Computed values

DFT (r2SCAN) run on Ti5Nb3C4 (space group Cm), neutral Ti vacancy (site 1 of 4), 24-atom cell finished: density of states within about 0.4 eV of the Fermi level = 0.568 states/eV per atom
DFT-PBEsol run on Pd3Ni (space group I4/mmm), Co substituting for Ni, 1 in 8 finished: density of states within about 0.4 eV of the Fermi level = 1.484 states/eV per atom, spin polarisation near the Fermi level = -43.04 %, net spin moment of the cell = 14.55 μB, largest spin moment on one atom = 2.155 μB
GFN1-xTB (tight binding) run on CGe₇Si₈ (space group Pm) finished: density of states within about 0.4 eV of the Fermi level = 0.143 states/eV per atom
DFT-PBEsol run on AlC₂Zr₃ MAX phase, germanium-for-carbon substitution (GeC), 1 in every 12 substituted finished: density of states within about 0.4 eV of the Fermi level = 0.352 states/eV per atom
hybrid DFT (HSE06) run on LaRuIrAsP (space group C2221) finished: density of states within about 0.4 eV of the Fermi level = 0.335 states/eV per atom
HISS run on Y3RhPd2In2Sn (space group Cm), neutral Y-on-In antisite, 27-atom cell finished: density of states within about 0.4 eV of the Fermi level = 0.439 states/eV per atom
DFT (r2SCAN) run on NiSi₂Zr₂ (space group C2/m) finished: density of states within about 0.4 eV of the Fermi level = 0.511 states/eV per atom
WC run on inverse Heusler CoGeMn₂ (space group F-43m), zinc-for-cobalt substitution (ZnCo), doped with 25% zinc (remark: doubtful) finished: density of states within about 0.4 eV of the Fermi level = 0.863 states/eV per atom, spin polarisation near the Fermi level = 38.08 %, net spin moment of the cell = 11.7 μB, largest spin moment on one atom = 2.647 μB